DFT results

Crystal & Space group & System & Functional & Theoretical VBM–CBM gap [eV] & experimental value \\
\hline
FeO4 & I-42m, no. 121 & lattice fixed to that of RuO4 & evGW0@r²SCAN & 4.91 & - \\
KBaP & F-43m, no. 216 & biaxially strained by -1.2% in the (110) plane & GGA-PBEsol & 1.12 & - \\
Ru2NiCuAl2 & P4mm, no. 99 & +1% [100] uniaxial strain, lateral dimensions fixed & r²SCAN & 0.00 & - \\
C6H18I2N2Pd & C2/m & - & HSE12s & 3.01 & - \\
ε-Bi2O3 & Pccn & +1% uniaxial strain along [100] & optB88-vdW & 2.27 & unstrained Bi2O3 (α): band gap = 2.85 eV (indirect) \\
CdPb4S5 & I4/mmm & +1% uniaxial strain along [100] & HSE & 1.19 & - \\
LaAu2ScO4 & C2/m, no. 12 & - & HSE & 3.32 & - \\
Rh4Zn3Sb & I4/mmm, no. 139 & - & MS-B86bl & 0.00 & - \\
thortveitite-type Zn2V2O7 & - & [010], [100] shear strain component = +1.8% & DD-RSH-CAM & 5.34 & - \\
MgPbS2 & Pmc21 & on the lattice of MgHgS2 & HSE & 1.37 & - \\
cubic SrHfO3 & - & optimization started from an orthorhombic Pmmm cell & GW (G₀W₀@PBE) & 5.57 & band gap = 6.1 eV (cubic perovskite) \\
YIn2AlP4 & I4/mmm, no. 139 & - & HSE & 0.00 & - \\
In4NP2As & Pm, no. 6 & - & LDA & 0.00 & - \\
Nb9AsO25 & P4/n, no. 85 & +3% uniaxial deformation along [110] & AM05 & 2.19 & - \\
In2SnS & I-42d, no. 122 & - & r²SCAN & 0.00 & - \\
Nb2AlGa & P2/c, no. 13 & - & r²SCAN & 0.00 & - \\
C4H11NO2S & Pmn21, no. 31 & - & GW (G₀W₀@HSE06) & 9.37 & - \\
BaV2SnO6 & P4/mmm, no. 123 & - & LDA+SOC & 0.00 & - \\
Sr2Zn2As3 & C2/m, no. 12 & biaxially strained by -3.6% in the (001) plane & HSE & 0.50 & - \\
IrCoRhAl4 & Amm2, no. 38 & (001) in-plane biaxial strain of +2%, no out-of-plane cell relaxation & GGA-PBEsol & 0.00 & - \\
HfSi & Fm-3m, no. 225 & - & MS-PBEl & 0.00 & - \\
C4S6 & P21/c, no. 14 & - & rVV10 & 1.53 & - \\
LuScCu2O2Se2 & P4mm, no. 99 & - & r²SCAN & 1.51 & - \\
PbIn2O4 & Fd-3m, no. 227 & lattice fixed to that of CaIn2O4 & GGA-PBEsol & 2.16 & - \\
PdAuGa2 & P4/mmm, no. 123 & - & HSE & 0.00 & - \\
B7N3As2Sb2 & R3m & - & TASK & 0.00 & - \\
TbRu2GeC & Cmcm, no. 63 & - & GGA-PBEsol & 0.00 & - \\
Fe4RhPd3 & P4/mmm & - & HISS & 0.00 & - \\
KAgO2 & Pmmm, no. 47 & biaxially strained by -3% in the (001) plane & HSE12 & 2.91 & - \\
AgCu4NiSn2 & Pm, no. 6 & - & r²SCAN+rVV10 & 0.00 & - \\
NbSeS & P-3m1, no. 164 & P-3m1 chemical order, 12% hetero-pairs & GFN1-xTB (tight binding) & 0.00 & - \\
WCu5 & Amm2, no. 38 & biaxially strained by -4.5% in the (100) plane & AM05 & 0.00 & - \\